DFT results

SrCoGaO6 (P312) by GGA-PBEsol (remark: doubtful: two programs disagree under PBEsol) → magnetization M 0.4 μB/atom
Cu1 Na2 S4 Sb1 (Pmm2, #25) by HSE06 hybrid DFT → magnetization M 0.1 μB/atom
S8 V1 W3 (P-6m2, #187) by BEEF-vdW → magnetization M 0.1 μB/atom
C4 Co1 Hg1 N4 Se4 (I-4, #82) by TASK → magnetization M 0.2 μB/atom
Cu6 Mn1 Mo1 (P-6m2, #187), constrained to the MoMnCo6 lattice by N12 → magnetization M 0.4 μB/atom
CuCrO4 (Cmcm) by GGA-PBEsol → magnetization M 0.2 μB/atom
Au3 Fe3 Mn2 Pt4 (P2/m, #10) by r2SCAN meta-GGA → magnetization M 1.0 μB/atom
YLuCr2O8 (I-4m2), spins alternating (001) planes by r2SCAN meta-GGA → magnetization M 0.0 μB/atom
Co2 Pd1 Sc4 Zn1 (R-3m, #166), ferromagnetic (0001) planes stacked antiferromagnetically by r2SCAN meta-GGA → magnetization M 0.0 μB/atom
Al1 Fe14 Sn1 (Cmmm, #65), +1% isotropic strain within the (010) plane by GGA-PBEsol → magnetization M 1.9 μB/atom
manganese(II) hexafluorotitanate (Fm-3m, #225) by optB88-vdW → magnetization M 0.6 μB/atom
Ni1 Sn2 U2 Zn1 (P-6m2, #187), +2% isotropic strain within the (0001) plane by HSE06 hybrid DFT → magnetization M 1.0 μB/atom
Mn1 Na2 O6 Te1 (R3, #146), ferromagnetic (0001) planes stacked antiferromagnetically by r2SCAN meta-GGA → magnetization M 0.0 μB/atom
fcc elemental iron (Fm-3m, #225) by GGA-PBEsol → magnetization M 0.4 μB/atom; vs measured: Fe (fcc, Fm-3m): saturation moment per atom = 2.5 μB (film, metastable fcc, epitaxial, high-spin, lattice constant 3.65 A)
Co1 Fe1 Mn1 Ni1 (Pmmm, #47), external pressure of 3 GPa by LAK → magnetization M 0.2 μB/atom; vs measured: Co1 Fe1 Mn1 Ni1 (fcc, Fm-3m) at ambient pressure: saturation moment per atom = 0.19 μB (as-cast, not at 0 K)
Cr1 Cu1 O3 S1 Sr2 (Pmmn, #59), parallel magnetic moments by GGA-PBEsol → magnetization M 0.4 μB/atom
Co5 Ir2 Ni3 (P3m1, #156) by BEEF-vdW → magnetization M 1.1 μB/atom
Br2 H4 Ni1 O2 (C2/m, #12) by PBEsol+SOC → magnetization M 0.2 μB/atom
Fe4RhGa5 (P4/mmm) by OFR2 → magnetization M 0.3 μB/atom
Hf2ZrVN4 (Pmmm), at 9 GPa by HSE06 hybrid DFT → magnetization M 0.3 μB/atom
S2 Se2 V1 Zr1 (P-6m2, #187) by HSE06+D3(BJ) → magnetization M 0.2 μB/atom
Co5 Mo1 (Cmmm, #65) by HSE06 hybrid DFT (remark: doubtful: it relaxed to a cell whose proportions differ from the given one's by over 8%) → magnetization M 1.8 μB/atom
Al5 Cu4 Mn1 (P4/mmm, #123), -2.25% isotropic strain within the (100) plane by GGA-PBEsol → magnetization M 0.1 μB/atom
chromium thiochloride (P3m1, #156), external pressure of 4 GPa by SCAN0 → magnetization M 1.0 μB/atom
hexagonal iron monogermanide, +1.5% uniaxial deformation along [0001] by GGA-PBEsol → magnetization M 0.7 μB/atom; vs measured: unstrained FeGe (B20, P213): saturation moment per atom = 0.5 μB (bulk, field-saturated helimagnet)
Ir2CoPdSi2 (P3m1), -3% biaxial strain in the (0001) plane by HSE06 hybrid DFT → magnetization M 0.3 μB/atom
Fe1 Mn1 Ni4 Pt2 (Pmm2, #25) by GGA-PBEsol → magnetization M 1.2 μB/atom
LaCoGe (P4/nmm), -2.25% biaxial strain in the (001) plane, other dimensions held by HSE06 hybrid DFT → magnetization M 0.1 μB/atom
Fe4NiGa2 (R-3m), +1.5% biaxial strain in the (0001) plane, other dimensions held by optB88-vdW → magnetization M 1.2 μB/atom
Co2 Cr1 N1 Pd1 (P4/mmm, #123), +0.8% uniaxial deformation along [001] by GGA-PBEsol → magnetization M 0.9 μB/atom
Co3 Ni3 Ru1 (R3m, #160) by r²SCAN+rVV10 → magnetization M 1.2 μB/atom
Mn1 Sn1 Te4 Tl2 (I-42m, #121) by Hartree-Fock → magnetization M 0.0 μB/atom